formula, symmetry, case, theory, ionisation energy [eV]
HfOTe, "P3m1, No. 156", "(11-20) facet, 8.8 Å film", PBEsol, 5.55